DD-PBE0 on HSE06 geometries predicts that Sn on Hf's site next to interstitial O in monoclinic HfO2 (P21/c) (charge +1, spin 1/2, about C1 symmetry, nucleus: O with 1 Sn at 2.05 Å and 2 Hf at 2.07 to 2.15 Å, 3.3 Å from the atom with the most spin) has a ¹⁷O isotropic hyperfine coupling constant of -4.01 MHz, an anisotropic ¹⁷O hyperfine coupling constant b (A∥ = a + 2b) of -2.24 MHz, a ¹⁷O nuclear quadrupole coupling e²Qq/h of -4.02 MHz and an atomic spin population (Voronoi partitioning) of 0.012 electrons.
HSE06 on r²SCAN geometries gives a Zn atom (bonded to 5 O at 1.96 to 2.42 Å) in amorphous Ga-Zn oxide (Ga:Zn = 1:2) (defect-free, quenched sample 7) (remark: such values missed their lab check; a learned potential made the glass) a zinc-67 quadrupolar coupling C_Q of -14.6 MHz.
LAK on r²SCAN geometries gives an H atom (of a hydroxyl; nearest O at 0.968 and 2.14 Å; its O has Zn at 2.05 Å (which has 4 O), In at 2.16 Å (4 O)) at interstitial H (charge -1; as a hydroxyl; nearest metals Zn at 2.4 Å, Zn at 2.5 Å, In at 2.6 Å, Ga at 2.9 Å and Ga at 3.3 Å) in amorphous In-Ga-Zn oxide (In:Ga:Zn = 2:3:1) (remark: such values missed their lab check, which had only other elements; a learned potential made the glass; metals trap two of the electrons, and in HSE06 such forms are almost never as stable as charge +1; includes a lasting rearrangement of the glass) a ²H quadrupole coupling constant C_Q of 0.294 MHz and an asymmetry η_Q of the quadrupole coupling tensor of 0.01.
HSE06 gives In-on-Hf substitutional defect near the amorphous HfO₂/amorphous In₃GaZn₂O₈ heterointerface (a-HfO₂ side, 1.2 Å from interface 1, site with 6 O nearest neighbors) (remark: one site in one model) a spin-only total magnetic moment of the supercell, charge state 0 of 1 μ_B, an In–O bond length, the shortest bond of the In atom, in charge state 0 of 2.048 angstrom, a Q(In) from IAO analysis, charge state 0 of 1.19 e and a largest Hirshfeld atomic magnetic moment, on O, in charge state 0 of 0.82 μ_B.
optB88-vdW//rev-vdW-DF2 predicts that (CH₃)₂NNH₂* → CH₃N(CH₂)NH₂* + H* on ethylbenzene-precovered Mo(110) (1.7 molecules/nm²) (1.75 nm² cell, PhEt: ethylbenzene) (remark: the same calculation in rev-vdW-DF2 missed its lab check on clean surfaces' barriers; the search may have missed a lower arrangement of the layer; any barrier to entering the layer is left out) has a transition-state energy relative to the gas-phase reactant of -0.94 eV.
LDA on r²SCAN+rVV10 geometries predicts that a short-circuited W(110)/ZrO₂(001)/W(110) capacitor with a polar Pca2_1 film (8 cation planes thick, bcc W strained to fit the film, abrupt single-domain model, polarization counted from cubic fluorite, with 1/2 O removed for each outermost cation at its top interface, polarized away from the top interface) (remark: not checked against measurements; includes any change in the interface's reconstruction) has an uncorrected oxygen removal energy at the stoichiometric interface with respect to O₂ at 0 K of 4.60 eV per O removed.
RPBE//rev-vdW-DF2 predicts that RhCl(CO)₂(ads) on Cl-precovered Rh(211) with an Cl areal density of 5.6 × 10^14 cm⁻² (A = 1.07 nm²) (remark: the same calculation in rev-vdW-DF2 missed its lab check on clean surfaces; the layer rearranges into a higher form than its reference, and a lower one may exist) has an E_ad (negative = bound) of -0.96 eV.
r²SCAN ΔSCF on r²SCAN+rVV10 geometries predicts that a surface Ga atom (bonded to 3 N, and to 2 F of the adsorbate; 1.8 Å below the adsorbate-free surface's top heavy atom) beside reacted MoF6 (turned into F6MoO (with O from the slab, on Ga)) on GaN(0001) with its top Ga layer fully capped by OH and H₂O in a 3:1 ratio (areal coverage of 0.95 per square nanometer) (remark: its lab check passed, but had no case like this; the slab has an unscreened polarization field; the surface is metastable, as it has a lower form; other products may be lower) has a final-state component of the Ga 2p3/2 CLS (referenced to the substrate line) of 0.43 eV.
optB88-vdW on rev-vdW-DF2 geometries predicts that an ordered monolayer of the carboxylic acid C9H18O2 (R-COOH → RCOO* + ½ H2, R = octyl) on bare RuAl(110) (3.19 molecules per nm², 2 per cell) (remark: not checked against measurements; r2SCAN+rVV10's magnetism here may be an artefact; noisy by about 0.05 eV) has a work function Φ of the uncoated substrate of 4.92 eV.
DD-PBE0 on HSE06 geometries predicts that a substitutional Co impurity at the Si site in zinc-blende SiGe (an ordered alloy, charge -2, spin 3/2, about Td symmetry, nucleus: Ge with 4 Si at 2.39 to 2.41 Å, 6.05 Å from the atom with the most spin, mean of 12 alike) has an atomic spin population (Voronoi partitioning) of 0.014 electrons.
r2SCAN predicts that N on a lattice site next to B on a lattice site in germanium (at the measured lattice, charge 0, C3v symmetry, local vibrational mode: the highest of 3, 2-fold degenerate) has a harm. freq. of 616 1/cm, a harmonic mode frequency ω (64-site supercell, Brillouin zone sampled at one point) of 629 1/cm and a harmonic vibrational frequency with the defect's ¹¹B replaced by ¹⁰B of 644 1/cm.
r²SCAN with a full core hole predicts that an O atom (neighbours Ga at 1.83 Å (which has 4 O), Zn at 1.89 Å (3 O), Zn at 2.06 Å (4 O); 3.32 Å from the defect) at an O vacancy (charge 0; the missing O was bonded to 2 Ga and 1 Zn; nearest metals Ga at 1.2 Å, Ga at 1.5 Å, Zn at 2.7 Å, Ga at 3.5 Å and Zn at 3.6 Å) in a-Ga-Zn-O (cation ratio Ga:Zn = 2:1) (remark: such values missed their lab check; a learned potential made the glass; includes a lasting rearrangement of the glass) has an oxygen K-edge absorption threshold shift ΔE relative to the same atom in the absence of the defect of 0.01 eV and an O K-edge XAS spectral centroid relative to that of the same atom in the absence of the defect of 0.03 eV.
G0W0@ωB97X-D3(BJ)//ωB97X-D3(BJ) predicts that gaseous Fe(CO)3(OH2) (name: aquatricarbonyliron) (remark: not checked against measurements) has a BE of occupied level 13 (levels counted from the highest, degeneracies grouped) of 17.2 eV, a BE of occupied level 14 (levels counted from the highest, degeneracies grouped) of 18.1 eV, a BE of occupied level 15 (levels counted from the highest, degeneracies grouped) of 18.5 eV, a BE of occupied level 16 (levels counted from the highest, degeneracies grouped) of 21.0 eV and a BE of occupied level 17 (levels counted from the highest, degeneracies grouped) of 34.1 eV.
PBE0-D3(BJ)/SMD//B3LYP-D4 gives HF/H₃O⁺-mediated cleavage of the Zr–N bond in aqueous solution (oxidised zirconium nitride surface modelled as a Zr(OH)₃-NHZr(OH)₃ cluster) (reactants plus 3 explicit H2O, preformed etchant complex conc. 1 M, incoming group attaches to the metal first) (remark: this method missed its lab check; includes the metal's uptake of water; the metal may hold too few waters; forms with a further bridge, which can be much lower, were left out) a G_rel of the second TS (Zr–N bond rupture with 2 H transfers, 25 °C, isolated reactants = 0) of -151.1 kJ/mol.
r2SCAN gives a substitutional Ti impurity at the Ga site next to a substitutional Be impurity at the Ga site in beta-gallium oxide (C2/m) (Ga site (4 × O, 1.84–1.87 Å) + Ga site (6 × O, 1.94–2.08 Å), q = 0) (remark: such values missed their lab check) an initial-state O 1s core-level binding-energy shift relative to the perfect crystal, averaged over 2 atoms 3.1 Å from the defect center of 0.15 eV and an initial-state O 1s core-level binding energy shift relative to the pristine crystal for an atom 3.8 Å from the defect center of -0.06 eV.
PBEsol at r²SCAN's lattice gives a N interstitial next to a substitutional Ge impurity at the Al site in aluminum nitride (charge -2, Cs symmetry, local vibrational mode: the 2nd highest of 2) (remark: may lie within the host's longitudinal optical band) a harm. freq. of 923 1/cm.